Simulation summary

RPBE//rev-vdW-DF2 run on reaction Rh(C2H4)2(acac)* + O* → Rh(CH3C(O)CHC(CH2)O)(C2H4)2* + OH* on Rh(211), acac: acetylacetonate (remark: this method puts whole depositions too far uphill) finished: reaction energy for separately adsorbed reactants and products = -1.06 eV
rev-vdW-DF2 run on reaction Pt(CH3)2(cod)* → Pt(cyclo[CH2CH2CHCHCH2CHCHCH])(CH3)2* + H* on Si-terminated PtSi(011) (axes b < a < c), cod: 1,5-cyclooctadiene (remark: this method puts whole depositions too far uphill) finished: reaction energy for separately adsorbed reactants and products = -0.44 eV